We ran ωB97M-V//r2SCAN+rVV10 on Al(CH3)3 adsorbed on Si(100)-(2×1) with each dimer atom bonded to a single Br (coverage 0.85 per nm², reacted: split into AlC2H6Br (with Br from the surface, unbound) and CH3 (on Si), 1 Al-C bond opened) (remark: not checked against measurements; counts from the monomer, though the vapour can be largely dimers; other products may be lower) and found that its reactive adsorption energy relative to the gas-phase molecule (negative = exothermic) is -1.52 eV.